Calculated properties

reaction Br₂ + AlCl₂(AsH₂)(H₂O) → AsH₂Br + AlBrCl₂(H₂O) in aqueous solution, pure water as a continuum only, non-dissociated solutes at 1 mol/L | DLPNO-CCSD(T)/CBS//B3LYP-D4 plus ωB97M-V/SMD solvation (remark: checked against only a few measurements) | free energy of reaction ΔGr (T = 25 °C) -248.5 kJ/mol
aqueous-phase reaction of Ga(OH)₂(NHGaF₂(H₂O))(H₂O) with HCl to give Ga(OH)₂(NH₂)(H₂O) and GaF₂Cl(H₂O), pure water as a continuum only, non-dissociated solutes at 1 mol/L | r2SCAN-D4/SMD//B3LYP-D4 (remark: checked against only a few measurements) | free energy of reaction ΔGr (T = 25 °C) -59.3 kJ/mol
the aqueous reaction H3PO4 + HfF3(NH2) → NH3 + P(O)(OH)2(OHfF3), undissociated molecules at 1 mol/L in pure water, no explicit solvent | r2SCAN-D4/SMD//B3LYP-D4 (remark: checked against only a few measurements) | free energy of reaction ΔGr (T = 25 °C) -79.7 kJ/mol
the aqueous reaction H3PO4 + AlCl2(PH2)(H2O) → P(O)(OH)2(OAlCl2(H2O)) + PH3, undissociated molecules at 1 mol/L in pure water, no explicit solvent | DLPNO-CCSD(T)/CBS//B3LYP-D4 plus ωB97M-V/SMD solvation (remark: checked against only a few measurements) | free energy of reaction ΔGr (T = 25 °C) -120.3 kJ/mol
reaction H₂O₂ + Si(OH)₃(OGe(OH)₃) → Si(OH)₃(OOH) + Ge(OH)₄ in aqueous solution, pure water as a continuum only, non-dissociated solutes at 1 mol/L | LC-ωPBE-D3(BJ)/SMD//B3LYP-D4 (remark: checked against only a few measurements) | free energy of reaction ΔGr (T = 25 °C) 22.9 kJ/mol
reaction H₂O + Ti(OH)(OSiH₃)₃ → SiH₃(OH) + Ti(OH)₂(OSiH₃)₂ in aqueous solution, pure water as a continuum only, non-dissociated solutes at 1 mol/L | PBE0-D3(BJ)/SMD//B3LYP-D4 (remark: checked against only a few measurements) | free energy of reaction ΔGr (T = 25 °C) 14.3 kJ/mol
reaction H₂O₂(aq) + Si(OH)₃(Si(SiH₃)₃)(aq) → H₂O(aq) + Si(OH)₃(OSi(SiH₃)₃)(aq), pure water as a continuum only, non-dissociated solutes at 1 mol/L | PBE0-D3(BJ)/SMD//B3LYP-D4 (remark: checked against only a few measurements) | free energy of reaction ΔGr (T = 25 °C) -482.0 kJ/mol
aqueous conversion of H₃PO₄ and Si(OH)₃(NHSiF₃) into Si(OH)₃(NH₂) and SiF₃(OP(O)(OH)₂), pure water as a continuum only, non-dissociated solutes at 1 mol/L | DLPNO-CCSD(T)/CBS//B3LYP-D4 plus ωB97M-V/SMD solvation (remark: checked against only a few measurements) | free energy of reaction ΔGr (T = 25 °C) -9.8 kJ/mol
the aqueous reaction H3PO4 + Y(OH)2(OHf(OH)3)(H2O) → P(O)(OH)2(OHf(OH)3) + Y(OH)3(H2O), undissociated molecules at 1 mol/L in pure water, no explicit solvent | PBE0-D3(BJ)/SMD//B3LYP-D4 (remark: checked against only a few measurements) | free energy of reaction ΔGr (T = 25 °C) -12.0 kJ/mol
aqueous reaction H2O + Ge(OH)(OGeOH) → Ge(OH)2 + Ge(OH)2, pure water as a continuum only, non-dissociated solutes at 1 mol/L | r2SCAN-D4/SMD//B3LYP-D4 (remark: checked against only a few measurements) | free energy of reaction ΔGr (T = 25 °C) -9.1 kJ/mol
solution-phase reaction H₃PO₄ + Cd(OH)(SH)(H₂O)₂ → P(O)(OH)₂(OCd(OH)(H₂O)₂) + H₂S (solvent: water), pure water as a continuum only, non-dissociated solutes at 1 mol/L | LC-ωPBE-D3(BJ)/SMD//B3LYP-D4 (remark: checked against only a few measurements) | free energy of reaction ΔGr (T = 25 °C) -16.0 kJ/mol
reaction HOCl + SiH(OH)₂(SiH₃) → HCl + Si(OH)₃(SiH₃) in aqueous solution, pure water as a continuum only, non-dissociated solutes at 1 mol/L | PBE0-D3(BJ)/SMD//B3LYP-D4 (remark: checked against only a few measurements) | free energy of reaction ΔGr (T = 25 °C) -359.1 kJ/mol
aqueous-phase reaction of Sc(OH)₂(NHScF(OH)(H₂O))(H₂O) with HF to give Sc(OH)₂(NH₂)(H₂O) and ScF₂(OH)(H₂O), pure water as a continuum only, non-dissociated solutes at 1 mol/L | DLPNO-CCSD(T)/CBS//B3LYP-D4 plus ωB97M-V/SMD solvation (remark: checked against only a few measurements; the continuum hydrates HF too weakly) | free energy of reaction ΔGr (T = 25 °C) -114.5 kJ/mol
reaction Si(NH₂)₃(OSiH₃) + H₂O₂ → Si(NH₂)₃(OOH) + SiH₃(OH) in aqueous solution, pure water as a continuum only, non-dissociated solutes at 1 mol/L | ωB97M-V/SMD//B3LYP-D4 (remark: checked against only a few measurements) | free energy of reaction ΔGr (T = 25 °C) 20.8 kJ/mol | change in electronic energy on reaction 28.0 kJ/mol
reaction HF + SiF₃(OAl(OH)₂(H₂O)) → SiF₄ + Al(OH)₃(H₂O) in aqueous solution, pure water as a continuum only, non-dissociated solutes at 1 mol/L | ωB97M-V/C-PCM//B3LYP-D4 (remark: checked against only a few measurements) | free energy of reaction ΔGr (T = 25 °C) 19.0 kJ/mol
aqueous-phase reaction of Ga(OH)₂(NHGaF(OH)(H₂O))(H₂O) with HF to give Ga(OH)₂(NH₂)(H₂O) and GaF₂(OH)(H₂O), pure water as a continuum only, non-dissociated solutes at 1 mol/L | LC-ωPBE-D3(BJ)/SMD//B3LYP-D4 (remark: checked against only a few measurements; the continuum hydrates HF too weakly) | free energy of reaction ΔGr (T = 25 °C) -36.3 kJ/mol
reaction CH₃C(O)OOH + SiF₃(SbH₂) → CH₃COOH + SiF₃(OSbH₂) in aqueous solution, pure water as a continuum only, non-dissociated solutes at 1 mol/L | LC-ωPBE-D3(BJ)/SMD//B3LYP-D4 (remark: checked against only a few measurements) | free energy of reaction ΔGr (T = 25 °C) -432.4 kJ/mol
reaction NH₂OH + Ge(SiH₃)₄ → Ge(ONH₂)(SiH₃)₃ + SiH₄ in aqueous solution, pure water as a continuum only, non-dissociated solutes at 1 mol/L | LC-ωPBE-D3(BJ)/SMD//B3LYP-D4 (remark: checked against only a few measurements) | free energy of reaction ΔGr (T = 25 °C) 33.3 kJ/mol
reaction SiF₂(OH)(CH₃) + S(O)₂(OH)(OOH) → SiF₂(OH)(OCH₃) + H₂SO₄ in aqueous solution, pure water as a continuum only, non-dissociated solutes at 1 mol/L | DLPNO-CCSD(T)/CBS//B3LYP-D4 plus ωB97M-V/SMD solvation (remark: checked against only a few measurements) | free energy of reaction ΔGr (T = 25 °C) -346.1 kJ/mol
reaction H₂O₂ + Sn(OH)₃(OSnF₂(OH)) → SnF₂(OH)(OOH) + Sn(OH)₄ in aqueous solution, pure water as a continuum only, non-dissociated solutes at 1 mol/L | ωB97M-V/C-PCM//B3LYP-D4 (remark: checked against only a few measurements) | free energy of reaction ΔGr (T = 25 °C) 17.9 kJ/mol
reaction SiF₃(CH₂SiH₃) + NH₂OH → SiH₃(CH₃) + SiF₃(ONH₂) in aqueous solution, pure water as a continuum only, non-dissociated solutes at 1 mol/L | ωB97M-V/C-PCM//B3LYP-D4 (remark: checked against only a few measurements) | free energy of reaction ΔGr (T = 25 °C) -68.4 kJ/mol
reaction H₂O + Sn(OH)₃(OSiF₃) → SiF₃(OH) + Sn(OH)₄ in aqueous solution, pure water as a continuum only, non-dissociated solutes at 1 mol/L | PBE0-D3(BJ)/SMD//B3LYP-D4 (remark: checked against only a few measurements) | free energy of reaction ΔGr (T = 25 °C) 0.8 kJ/mol
reaction NH₂OH + SiH(GeH₃)₃ → SiH(GeH₃)₂(ONH₂) + GeH₄ in aqueous solution, pure water as a continuum only, non-dissociated solutes at 1 mol/L | LC-ωPBE-D3(BJ)/SMD//B3LYP-D4 (remark: checked against only a few measurements) | free energy of reaction ΔGr (T = 25 °C) -31.5 kJ/mol
reaction H₂O + Si(OH)₃(SiF₃) → SiH(OH)₃ + SiF₃(OH) in aqueous solution, pure water as a continuum only, non-dissociated solutes at 1 mol/L | LC-ωPBE-D3(BJ)/SMD//B3LYP-D4 (remark: checked against only a few measurements) | free energy of reaction ΔGr (T = 25 °C) -121.3 kJ/mol